Calculated properties

According to rev-vdW-DF2, HfMoS3Te (P3m1) (remark: doubtful: it includes the strain energy of another functional's geometry) has a formation energy from the elements of -1.05 eV per atom.
According to HSE06, CuInGeO4 (#82) (remark: doubtful) has a computed band gap E_g of 0.88 eV.
At the HSE06 level, Ni3PtAl4 (Pmmm) (on the lattice of Ru3PtAl4) shows a computed band gap E_g of 0.00 eV.
At the rVV10 level, As2Se2IBr (#6) shows a highest phonon frequency at q = 0 for the cell used in the calculation of 230.3 cm-1 and a mixing energy relative to AsSeBr and AsSeI in the P21/m structure of 0.895 meV/atom.
At the r2SCAN level, BaIrAsO6 (#149) (remark: doubtful) shows an effective mass of electrons of 3.88 m_e.
According to PBEsol, Mg2SeTe (#122) (at 4.5 gigapascals) has a softest optical mode frequency at q = 0 (negative if unstable) of 40.46 cm-1, a mean κ_lat (T = 300 K) of 2.443 W/(m·K), a phonon thermal conductivity κ_ph in the plane normal to c at 300 K of 2.489 W/(m·K), a lattice thermal conductivity in the c direction at 300 K of 2.352 W/(m·K) and a lattice thermal conductivity (κ_xx + κ_yy + κ_zz)/3 at 300 K with one isotope per element of 2.482 W/(m·K).
According to PET-OMat-S (machine-learned potential), L12 Ni3Co (#221) has a cell volume per atom of 10.8 Å³/atom.
According to PBEsol, Ta4CN3 (#6) has a formation energy from the elements of -0.88 eV per atom.
According to LDA, In5N2P2As (#160) has a near-Fermi-level density of states (DOS, window half-width ≈ 0.2 eV) of 0.078 states/eV per atom.
At the BEEF-vdW level, AgNi5 (#47) shows a near-Fermi-level density of states (DOS, window half-width ≈ 0.2 eV) of 1.594 states/eV per atom, a spin polarization near the Fermi level of -78.73 % and a largest on-site spin moment of 0.672 Bohr magnetons.
At the optB86b-vdW level, Fr2AsOClF4 (#107) (remark: doubtful: it includes the strain energy of another functional's geometry) shows a mixing energy relative to Fr2AsOF5 and Fr2AsOCl5 in the I4mm structure of 28.77 meV/atom.
According to HSE06, PbSi4C5 (#82) (remark: doubtful: it includes the strain energy of another functional's geometry) has a formation energy from the elements of 0.11 eV per atom.
At the WC+SOC level, LaNi2Mg (R-3m) (on the lattice of LaNi2In) shows a computed band gap E_g of 0.00 eV.
According to rVV10, HfTiSe6 (#6) has a softest optical mode frequency at q = 0 (negative if unstable) of 37.66 cm-1.
According to LAK, ScInAlN3 (P3m1) has a formation energy from the elements of -1.01 eV per atom.
According to r2SCAN, ScInSe2O6F2 (Pm) (remark: without LO-TO splitting) has a highest-frequency Γ mode without LO–TO splitting of 872 cm-1.